Computed values

HSE06 hybrid DFT predicts that a Mg–vacancy defect pair (Mg_Cu–Va_Cu) in Cu₂O (cuprous oxide) in Pn3̄m (lowest-energy structure taken separately for each charge) (remark: not checked against measurements) has a relaxation volume ΔV_rel of the 0 charge state of -18.4 Å³, a minimum dE_f/dε over defect orientations for biaxial tensile strain in the (001) plane, charge state 0 of 4 meV/%, a max. slope of formation energy vs. (001) biaxial tensile strain across orientational variants of the defect, charge 0 of 110 meV/%, a strain derivative of the defect formation energy for uniaxial stress along [110] (tensile strain positive), charge state 0, minimum over defect orientations of 1 meV/% and a dE_f/dε for uniaxial stress ∥ [110] (ε > 0 in tension, q = 0, max. over orientations) of 70 meV/%. DFT (PBEsol) gives a Zr–vacancy defect pair (Zr_W–Va_W) in bcc tungsten (at the energy minimum of the migration path) (remark: this method missed its lab check) a relaxation volume of -1.4 Å³. DD-r2SCAN predicts that a P–Zr defect pair (P_Si–Zr_Si) in quartz (silica) in P3₂21 (lowest-energy structure taken separately for each charge) (remark: not checked against measurements) has a charge-state +1 relaxation volume, Fermi level pinned to the valence band edge of 13.0 Å³, a trace of the relaxation volume tensor for q = +1, EF at the CBM of 33.7 Å³, a strain derivative of the defect formation energy, dE_f/dε, for biaxial tension in the (001) plane, q = +1, EF at the VBM of -50 meV/%, a strain sensitivity of the defect formation energy under [100] uniaxial tensile stress, signed minimum over orientations (q = +1, Fermi level at VBM) of -63 meV/% and an upper limit over orientations of the formation energy vs. tensile strain slope, uniaxial stress along [100], charge +1, Fermi energy at the valence band edge of 55 meV/%. DD-r2SCAN predicts that a Rh interstitial in cubic gallium arsenide (lowest-energy structure taken separately for each charge) has a charge-state -1 relaxation volume, Fermi level pinned to the valence band edge of 11.1 Å³, a trace of the relaxation volume tensor for q = -1, EF at the CBM of -7.1 Å³, a strain derivative of the defect formation energy, dE_f/dε, for biaxial tension in the (001) plane, q = -1, EF at the VBM of -60 meV/%, a strain sensitivity of the defect formation energy under [110] uniaxial tensile stress, signed minimum over orientations (q = -1, Fermi level at VBM) of -32 meV/% and an upper limit over orientations of the formation energy vs. tensile strain slope, uniaxial stress along [110], charge -1, Fermi energy at the valence band edge of -27 meV/%. HSE06 hybrid DFT gives a Ge–O defect pair (Ge_Si–O_C) in 4H-silicon carbide in P6₃mc (lowest-energy structure taken separately for each charge) (remark: not checked against measurements) a charge-state +1 relaxation volume, Fermi level pinned to the valence band edge of 3.6 Å³, a trace of the relaxation volume tensor for q = +1, EF at the CBM of 4.0 Å³, a strain derivative of the defect formation energy, dE_f/dε, for biaxial tension in the (001) plane, q = +1, EF at the VBM of -163 meV/%, a strain sensitivity of the defect formation energy under [100] uniaxial tensile stress, signed minimum over orientations (q = +1, Fermi level at VBM) of -95 meV/% and an upper limit over orientations of the formation energy vs. tensile strain slope, uniaxial stress along [100], charge +1, Fermi energy at the valence band edge of -4 meV/%. HSE06 hybrid DFT predicts that a Ga–H defect pair (Ga_Ge–Hᵢ) in tetragonal germanium dioxide (lowest-energy structure taken separately for each charge) (remark: not checked against measurements) has a relaxation volume ΔV_rel of the 0 charge state of 5.3 Å³, a biaxial strain coefficient of the formation energy, (001) plane, tensile strain positive, charge state q = 0 of -109 meV/%, a strain derivative of the defect formation energy for uniaxial stress along [100] (tensile strain positive), charge state 0, minimum over defect orientations of -65 meV/% and a dE_f/dε for uniaxial stress ∥ [100] (ε > 0 in tension, q = 0, max. over orientations) of 5 meV/%. r2SCAN meta-GGA predicts that a Pt–Zn defect pair (Pt_Si–Zn_Si) in diamond cubic silicon (lowest-energy structure taken separately for each charge) has a charge-state -1 relaxation volume, Fermi level pinned to the valence band edge of -0.2 Å³, a trace of the relaxation volume tensor for q = -1, EF at the CBM of 2.6 Å³, a (dE_f/dε_∥)_min over orientations, (001) biaxial strain, tension positive, q = -1, EF = E_VBM of -34 meV/%, a (dE_f/dε_∥)_max over orientations, (001) biaxial strain, tension positive, q = -1, EF = E_VBM of 19 meV/%, a strain sensitivity of the defect formation energy under [110] uniaxial tensile stress, signed minimum over orientations (q = -1, Fermi level at VBM) of -71 meV/% and an upper limit over orientations of the formation energy vs. tensile strain slope, uniaxial stress along [110], charge -1, Fermi energy at the valence band edge of 40 meV/%. r2SCAN meta-GGA gives a Cl–Y defect pair (Cl_O–Y_Zr) in monoclinic zirconia in P2₁/c (lowest-energy structure taken separately for each charge) (remark: not checked against measurements) a charge-state -1 relaxation volume, Fermi level pinned to the valence band edge of 10.9 Å³ and a trace of the relaxation volume tensor for q = -1, EF at the CBM of 10.8 Å³. HSEsol predicts that a Mg–Mg defect pair (Mg_Al–Mg_Al) in sapphire (alumina) (lowest-energy structure taken separately for each charge) (remark: not checked against measurements) has a relaxation volume ΔV_rel of the 0 charge state of 9.8 Å³. r2SCAN meta-GGA gives a Sb interstitial in zircon-type hafnium silicate (at the energy minimum of the migration path) (remark: a rival form or path lies close; not checked against measurements) a charge-state -1 relaxation volume, Fermi level pinned to the valence band edge of 23.3 Å³ and a trace of the relaxation volume tensor for q = -1, EF at the CBM of 19.4 Å³. r2SCAN meta-GGA gives a vacancy–vacancy defect pair (Va_Te–Va_Zn) in cubic zinc telluride (lowest-energy structure taken separately for each charge) (remark: not checked against measurements) a charge-state -2 relaxation volume, Fermi level pinned to the valence band edge of -32.5 Å³, a trace of the relaxation volume tensor for q = -2, EF at the CBM of -64.9 Å³, a (dE_f/dε_∥)_min over orientations, (001) biaxial strain, tension positive, q = -2, EF = E_VBM of 68 meV/%, a (dE_f/dε_∥)_max over orientations, (001) biaxial strain, tension positive, q = -2, EF = E_VBM of 139 meV/%, a strain sensitivity of the defect formation energy under [110] uniaxial tensile stress, signed minimum over orientations (q = -2, Fermi level at VBM) of 25 meV/% and an upper limit over orientations of the formation energy vs. tensile strain slope, uniaxial stress along [110], charge -2, Fermi energy at the valence band edge of 101 meV/%. r2SCAN meta-GGA gives a Bi–vacancy defect pair (Bi_Ge–Va_Ge) in diamond-cubic germanium in Fd3̄m (lowest-energy structure taken separately for each charge) (remark: the spin is unsure) a charge-state -1 relaxation volume, Fermi level pinned to the valence band edge of -4.4 Å³, a trace of the relaxation volume tensor for q = -1, EF at the CBM of -11.8 Å³, a strain derivative of the defect formation energy, dE_f/dε, for biaxial tension in the (001) plane, q = -1, EF at the VBM of 25 meV/%, a strain sensitivity of the defect formation energy under [110] uniaxial tensile stress, signed minimum over orientations (q = -1, Fermi level at VBM) of 8 meV/% and an upper limit over orientations of the formation energy vs. tensile strain slope, uniaxial stress along [110], charge -1, Fermi energy at the valence band edge of 17 meV/%. DFT (PBEsol) predicts that a Pd interstitial in zinc-blende gallium phosphide (at the energy minimum of the migration path) (remark: not checked against measurements) has a relaxation volume ΔV_rel of the 0 charge state of 9.5 Å³. DD-r2SCAN gives a La–Cu defect pair (La_Hf–Cuᵢ) in m-hafnium oxide (lowest-energy structure taken separately for each charge) (remark: not checked against measurements) a charge-state +2 relaxation volume, Fermi level pinned to the valence band edge of 22.0 Å³, a trace of the relaxation volume tensor for q = +2, EF at the CBM of 24.5 Å³, a strain derivative of the defect formation energy, dE_f/dε, for biaxial tension in the (001) plane, q = +2, EF at the VBM of -397 meV/% and a strain coefficient of the formation energy for uniaxial stress along [100], tension positive, charge state q = +2, EF = VBM of -150 meV/%. HSE06 hybrid DFT gives Hf on Al's site next to a vacancy of La in rhombohedral LaAlO3 in R-3c (in its lowest form at each charge) (remark: rough, as the host's stress is far from linear; not checked against measurements) a charge-state -2 relaxation volume, Fermi level pinned to the valence band edge of 13.9 Å³, a trace of the relaxation volume tensor for q = -2, EF at the CBM of 16.8 Å³, a strain derivative of the defect formation energy, dE_f/dε, for biaxial tension in the (001) plane, q = -2, EF at the VBM of -224 meV/%, a strain sensitivity of the defect formation energy under [100] uniaxial tensile stress, signed minimum over orientations (q = -2, Fermi level at VBM) of -88 meV/% and an upper limit over orientations of the formation energy vs. tensile strain slope, uniaxial stress along [100], charge -2, Fermi energy at the valence band edge of -19 meV/%. r2SCAN meta-GGA predicts that a Zr–F defect pair (Zr_In–Fᵢ) in c-indium oxide (lowest-energy structure taken separately for each charge) (remark: not checked against measurements) has a relaxation volume ΔV_rel of the 0 charge state of 5.2 Å³, a minimum dE_f/dε over defect orientations for biaxial tensile strain in the (001) plane, charge state 0 of -59 meV/%, a max. slope of formation energy vs. (001) biaxial tensile strain across orientational variants of the defect, charge 0 of -50 meV/%, a strain derivative of the defect formation energy for uniaxial stress along [110] (tensile strain positive), charge state 0, minimum over defect orientations of -39 meV/% and a dE_f/dε for uniaxial stress ∥ [110] (ε > 0 in tension, q = 0, max. over orientations) of 0 meV/%. DD-r2SCAN gives a Ta–vacancy defect pair (Ta_Hf–Va_O) in HfZrO₄ (HZO) in Pc (atomically ordered alloy, global-minimum geometry for each charge state q) (remark: not checked against measurements) a charge-state +3 relaxation volume, Fermi level pinned to the valence band edge of -0.4 Å³, a trace of the relaxation volume tensor for q = +3, EF at the CBM of 6.1 Å³, a strain derivative of the defect formation energy, dE_f/dε, for biaxial tension in the (001) plane, q = +3, EF at the VBM of -75 meV/% and a strain coefficient of the formation energy for uniaxial stress along [100], tension positive, charge state q = +3, EF = VBM of -71 meV/%. DD-r2SCAN predicts that a Ge–Li defect pair (Ge_Ga–Li_Ga) in wurtzite gallium nitride (lowest-energy structure taken separately for each charge) (remark: not checked against measurements) has a relaxation volume ΔV_rel of the 0 charge state of 1.0 Å³, a biaxial strain coefficient of the formation energy, (001) plane, tensile strain positive, charge state q = 0 of -50 meV/%, a strain derivative of the defect formation energy for uniaxial stress along [100] (tensile strain positive), charge state 0, minimum over defect orientations of -19 meV/% and a dE_f/dε for uniaxial stress ∥ [100] (ε > 0 in tension, q = 0, max. over orientations) of -16 meV/%. HSE06 hybrid DFT predicts that a Sn interstitial in B1 magnesium oxide (at the energy minimum of the migration path) (remark: not checked against measurements) has a charge-state +4 relaxation volume, Fermi level pinned to the valence band edge of 36.6 Å³ and a trace of the relaxation volume tensor for q = +4, EF at the CBM of 77.9 Å³. HSE06 hybrid DFT predicts that a Be–vacancy defect pair (Be_B–Va_B) in BN (boron nitride) in F4̄3m (lowest-energy structure taken separately for each charge) (remark: the pair may not be bound; not checked against measurements) has a charge-state -1 relaxation volume, Fermi level pinned to the valence band edge of 4.1 Å³, a trace of the relaxation volume tensor for q = -1, EF at the CBM of 3.6 Å³, a (dE_f/dε_∥)_min over orientations, (001) biaxial strain, tension positive, q = -1, EF = E_VBM of -172 meV/%, a (dE_f/dε_∥)_max over orientations, (001) biaxial strain, tension positive, q = -1, EF = E_VBM of -138 meV/%, a strain sensitivity of the defect formation energy under [110] uniaxial tensile stress, signed minimum over orientations (q = -1, Fermi level at VBM) of -88 meV/% and an upper limit over orientations of the formation energy vs. tensile strain slope, uniaxial stress along [110], charge -1, Fermi energy at the valence band edge of -53 meV/%. DD-r2SCAN predicts that a C interstitial in cubic yttrium oxide in Ia3̄ (at the energy minimum of the migration path) (remark: a rival form or path lies close; not checked against measurements) has a charge-state -2 relaxation volume, Fermi level pinned to the valence band edge of 12.1 Å³ and a trace of the relaxation volume tensor for q = -2, EF at the CBM of 2.7 Å³. HSE06 hybrid DFT gives a Sr–vacancy defect pair (Sr_La–Va_O) in hexagonal lanthanum oxide in P3̄m1 (lowest-energy structure taken separately for each charge) (remark: not checked against measurements) a relaxation volume ΔV_rel of the 0 charge state of 5.9 Å³. DFT (PBEsol) predicts that interstitial Pd in rutile SnO2 in P42/mnm (in the lowest form on its migration path) (remark: not checked against measurements) has a charge-state +2 relaxation volume, Fermi level pinned to the valence band edge of 13.1 Å³ and a trace of the relaxation volume tensor for q = +2, EF at the CBM of 30.2 Å³. r2SCAN meta-GGA gives F at a vacancy of Ni near Ni on Al's site in NiAl (nickel monoaluminide) in Pm3̄m (remark: another form has nearly the same energy) a point-defect relaxation volume from a 216-site supercell calculation of 0.4 Å³, a d_min(defect–Al) of 1.92 Å and a Bader charge of the F defect atom of -1.03 e. r2SCAN meta-GGA predicts that interstitial Br in zinc-blende AlAs in F-43m (in the lowest form on its migration path) (remark: not checked against measurements) has a charge-state +1 relaxation volume, Fermi level pinned to the valence band edge of 27.0 Å³ and a trace of the relaxation volume tensor for q = +1, EF at the CBM of 23.8 Å³. HSE06 hybrid DFT predicts that a S interstitial in CuAu-type InGaAs₂ (ordered alloy, at the energy minimum of the migration path) (remark: a rival form or path lies close; not checked against measurements) has a relaxation volume ΔV_rel of the 0 charge state of 21.6 Å³. HSE06 hybrid DFT predicts that an O–Sn defect pair (O_P–Sn_In) in zinc-blende indium phosphide in F4̄3m (lowest-energy structure taken separately for each charge) (remark: the pair may not be bound) has a charge-state +2 relaxation volume, Fermi level pinned to the valence band edge of -6.9 Å³, a trace of the relaxation volume tensor for q = +2, EF at the CBM of 21.5 Å³, a (dE_f/dε_∥)_min over orientations, (001) biaxial strain, tension positive, q = +2, EF = E_VBM of 13 meV/%, a (dE_f/dε_∥)_max over orientations, (001) biaxial strain, tension positive, q = +2, EF = E_VBM of 35 meV/%, a strain sensitivity of the defect formation energy under [110] uniaxial tensile stress, signed minimum over orientations (q = +2, Fermi level at VBM) of -23 meV/% and an upper limit over orientations of the formation energy vs. tensile strain slope, uniaxial stress along [110], charge +2, Fermi energy at the valence band edge of 44 meV/%. DD-r2SCAN gives a Hf–Ti defect pair (Hf_Al–Ti_Al) in w-aluminum nitride (lowest-energy structure taken separately for each charge) (remark: the spin is unsure; not checked against measurements) a charge-state -1 relaxation volume, Fermi level pinned to the valence band edge of 16.6 Å³, a trace of the relaxation volume tensor for q = -1, EF at the CBM of 9.5 Å³, a strain derivative of the defect formation energy, dE_f/dε, for biaxial tension in the (001) plane, q = -1, EF at the VBM of -473 meV/%, a strain sensitivity of the defect formation energy under [100] uniaxial tensile stress, signed minimum over orientations (q = -1, Fermi level at VBM) of -197 meV/% and an upper limit over orientations of the formation energy vs. tensile strain slope, uniaxial stress along [100], charge -1, Fermi energy at the valence band edge of -128 meV/%. r2SCAN meta-GGA gives migration of the N interstitial in TiB₂ (titanium diboride) in P6/mmm (at the highest-energy saddle point for 3D diffusion, N coordinated by 2 B) (remark: rough, from a coarse k-mesh) a relaxation volume of 12.2 Å³. HSE06 hybrid DFT predicts that Si on B's site next to a vacancy of B in cubic BAs in F-43m (in its lowest form at each charge) (remark: not checked against measurements) has a charge-state -2 relaxation volume, Fermi level pinned to the valence band edge of 11.0 Å³, a trace of the relaxation volume tensor for q = -2, EF at the CBM of 13.2 Å³, a (dE_f/dε_∥)_min over orientations, (001) biaxial strain, tension positive, q = -2, EF = E_VBM of -155 meV/%, a (dE_f/dε_∥)_max over orientations, (001) biaxial strain, tension positive, q = -2, EF = E_VBM of -147 meV/%, a strain sensitivity of the defect formation energy under [110] uniaxial tensile stress, signed minimum over orientations (q = -2, Fermi level at VBM) of -84 meV/% and an upper limit over orientations of the formation energy vs. tensile strain slope, uniaxial stress along [110], charge -2, Fermi energy at the valence band edge of -63 meV/%. HSE06 hybrid DFT predicts that a N–vacancy defect pair (N_O–Va_O) in cubic scandium oxide in Ia3̄ (lowest-energy structure taken separately for each charge) (remark: not checked against measurements) has a charge-state +1 relaxation volume, Fermi level pinned to the valence band edge of 3.8 Å³, a trace of the relaxation volume tensor for q = +1, EF at the CBM of 5.1 Å³, a (dE_f/dε_∥)_min over orientations, (001) biaxial strain, tension positive, q = +1, EF = E_VBM of -65 meV/%, a (dE_f/dε_∥)_max over orientations, (001) biaxial strain, tension positive, q = +1, EF = E_VBM of -18 meV/%, a strain sensitivity of the defect formation energy under [110] uniaxial tensile stress, signed minimum over orientations (q = +1, Fermi level at VBM) of -45 meV/% and an upper limit over orientations of the formation energy vs. tensile strain slope, uniaxial stress along [110], charge +1, Fermi energy at the valence band edge of 31 meV/%. DD-r2SCAN predicts that substitutional Os on the Zn site in wurtzite zinc oxide in P6₃mc (lowest-energy structure taken separately for each charge) (remark: the spin is unsure; not checked against measurements) has a charge-state +1 relaxation volume, Fermi level pinned to the valence band edge of 8.5 Å³, a trace of the relaxation volume tensor for q = +1, EF at the CBM of 11.0 Å³, a strain derivative of the defect formation energy, dE_f/dε, for biaxial tension in the (001) plane, q = +1, EF at the VBM of -196 meV/%, a strain sensitivity of the defect formation energy under [100] uniaxial tensile stress, signed minimum over orientations (q = +1, Fermi level at VBM) of -98 meV/% and an upper limit over orientations of the formation energy vs. tensile strain slope, uniaxial stress along [100], charge +1, Fermi energy at the valence band edge of -31 meV/%.